Simulation summary

| Formula | Symmetry | Case | Theory | Result |
|---|---|---|---|---|
| PbMg2SnO6 | R3 | - | a calculation of effective masses (r2SCAN on HSE06's structure, without spin-orbit coupling) | average hole effective mass 2.95 m_0; m*_DOS,e 0.32 m_0; minimum directional electron effective mass 0.33 m_0; heaviest principal electron mass 0.34 m_0; energy separation to the next conduction band at the CBM 3.50 eV; density of states effective mass of holes m_dh 9.90 m_0 |
| RbSnSb | P63mc | - | DFT (r2SCAN) | volume 39.1 Å³/atom |
| Ca5In2Sb6 | Pbam | - | DFT (r2SCAN) | formation enthalpy -0.94 eV/atom |
| Ni3In2Pb | P6/mmm | - | DFT (r2SCAN) | formation enthalpy -0.13 eV/atom |
| KBi(IO3)4 | Cc | - | r2SCAN+rVV10 | magnetic moment per atom 0.00 Bohr magnetons per atom |
| Bi2GeSe4 | R3m | - | hybrid DFT (HSE06) | theoretical E_gap 0.46 eV |
| LaCrC2 | Pnma | - | DFT (r2SCAN) | rms group velocity of electrons at the Fermi energy 3.05 10⁵ m/s |
| ScSeCl | Pmmn | - | rev-vdW-DF2 | formation enthalpy -2.00 eV/atom |
| Hf2InN | P63/mmc | - | r2SCAN+rVV10 | volume 16.6 Å³/atom |
| Rb2Te | P63/mmc | - | r2SCAN with independent particles and HSE06's gap, at 589 nm | birefringence at 589 nm (if below the direct band gap) 0.038; index of refraction at λ = 589 nm (if hν is below the direct bandgap) 2.21 |
| Hg2WTe2O8 | C2/c | - | hybrid DFT (HSE06) | theoretical E_gap 4.64 eV |
| half-Heusler ScPtSb | F-43m | - | HSE06 with spin-orbit coupling | E_g (HSE06+SOC) 0.79 eV; signed inversion gap at the HSE06 level (positive if normal, negative if inverted) 1.21 eV; HSE06 topologically non-trivial gap 0.00 eV |
| CuBC4N4 | P-43m | - | hybrid DFT (HSE06) | theoretical minimum direct band gap 4.98 eV |
| MgPdH | P213 | compare: mixture | BEEF-vdW | energy of formation ΔE_f at the BEEF-vdW level -0.354 eV/atom; BEEF-vdW ensemble standard deviation of the formation energy 0.072 eV/atom; ensemble error estimate for the energy with respect to the mixture of competing phases 47 meV per atom; fraction of the ensemble in which it is lower in energy than the mixture of competing phases 0.0 % |
| CaAl2O4 | Fd-3m | - | hybrid DFT (HSE06) | magnetic moment per atom 0.00 Bohr magnetons per atom |
| RaHfS3 | P63/mmc | - | r2SCAN+rVV10 | static dielectric constant ε_0 42.0 |
| Rb2Si3O7 | R-3m | - | DFT (r2SCAN) | static dielectric constant ε_0 8.0 |
| Ra2PbF6 | I4/mmm | - | r2SCAN+rVV10 | formation enthalpy -3.58 eV/atom |
| BaAg2GeS4 | I-42m | - | DFT (r2SCAN) | static dielectric constant ε_0 10.6 |
| Ag2ZnCl6 | P1 | - | r2SCAN+rVV10 | magnetic moment per atom 0.00 Bohr magnetons per atom |
| Tl4Al3Ge3O12Cl | P3 | - | DFT (r2SCAN) | volume 17.9 Å³/atom |
| Sr2BiNbO6 | R3 | - | DFT (r2SCAN) | static dielectric constant ε_0 32.7 |
| KAuS2 | P4/mbm | - | DFT (r2SCAN) | magnetic moment per atom 0.00 Bohr magnetons per atom |
| Cs2AgI | Fm-3m | - | r2SCAN+rVV10 | pressure dependence of the mean index of refraction d⟨n⟩/dP 70.31 10⁻³ per GPa; maximum stress-optic constant C 2.33 per TPa; highest AO figure of merit for longitudinal acoustic waves 67.77 10⁻¹⁵ s³/kg; highest value of the Brillouin figure n⁷p²/(ρv) 611 10⁻⁹ m² s/kg |